Calculated properties

r2SCAN run on monoclinic EuGe₂LaO₇ (C2) finished: 5d orbital population per La atom (occupied states) = 1.1, normalized first moment of the occupied La 5d projected density of states about the VBM = -2.64 eV, 4f orbital population per La atom (occupied states) = 0.2, normalized first moment of the occupied La 4f projected density of states about the VBM = -1.69 eV, 5d orbital population per Eu atom (occupied states) = 1.1, normalized first moment of the occupied Eu 5d projected density of states about the VBM = -2.63 eV